Computed values

| crystal | space group | system | theory | remark | result |
|---|---|---|---|---|---|
| (11-20)-oriented AlRu4Ta2Ti surface | No. 166 | 6.5 Å slab | hybrid DFT (HSE06) | doubtful: it includes the strain energy of another functional's geometry | surface energy 2.86 J/m2 |
| GaPdU | No. 157 | v_Ga^0 defect, 27-atom cell, chemical potentials of the pure elements | DFT (LDA) | doubtful: it includes the strain energy of another functional's geometry | defect formation energy 2.21 eV |
| Ti5C4O | No. 166 | P_C defect (site 1 of 2), 1 out of 16 | r²SCAN+rVV10 | - | substitution energy 1.66 eV |
| Pt3Pd2Zn4 | P-3m1 | - | r²SCAN+rVV10+SOC | doubtful: it includes the strain energy of another functional's geometry | energy of formation -0.51 eV/atom |
| (1 0 0)-oriented SrKBr3 surface | No. 63 | 8.8 Å slab | hybrid DFT (HSE06) | - | mean distance to the nearest neighbour 3.021 Å; distance between the film's outermost nuclei 8.179 Å; shortest distance between two atoms 2.893 Å |
| PtIrScMg | No. 99 | v_Mg^0 defect, 32-atom simulation cell | DFT (r2SCAN) | - | density of states within about 0.4 eV of the Fermi level 0.266 states/eV per atom |
| Nb6O | C2/m | - | HSEsol | - | density of states within about 0.4 eV of the Fermi level 0.506 states/eV per atom |
| (11-20)-oriented Ba2Li2PSb surface | No. 187 | 9.4 Å slab | SCAN+rVV10 | - | calculated band gap 1.03 eV |
| Ba4Al | I4/m | - | hybrid DFT (HSE06) | - | density of states within about 0.4 eV of the Fermi level 0.861 states/eV per atom |
| Pt2PdSn6 | P-3m1 | (10-10) surface, 3.9 Å film | PBEsol+DMFT | - | largest lasting moment of a d shell in the paramagnet 0.000 μB; largest instantaneous moment of a d shell 0.693 μB; mass enhancement of the quasiparticles 1.002 |
| RuCo2Ni2Al5 | Amm2 | - | DFT (PBEsol) | - | net moment 0.03 μB/atom |
| Ba2Au7Bi | P-4m2 | - | r²SCAN-L | - | density of states within about 0.4 eV of the Fermi level 0.327 states/eV per atom |
| Zn4Cu3La2Mg | No. 115 | v_Zn^0 defect (site 2 of 3), 40-atom simulation cell | r²SCAN+SOC | - | density of states within about 0.4 eV of the Fermi level 0.675 states/eV per atom |
| Cu2AuY3Mg3 | No. 157 | - | DFT (r2SCAN) | - | density of states within about 0.4 eV of the Fermi level 0.807 states/eV per atom |
| beta′-Mg9Si5 | - | Sb_Si defect (site 1 of 3), 1 out of 10 | DFT (LDA) | - | density of states within about 0.4 eV of the Fermi level 0.159 states/eV per atom |
| Sc2Si3 | No. 43 | Zr_Sc defect, 1 out of 12 | rev-vdW-DF2 | doubtful: it includes the strain energy of another functional's geometry | substitution energy -0.09 eV |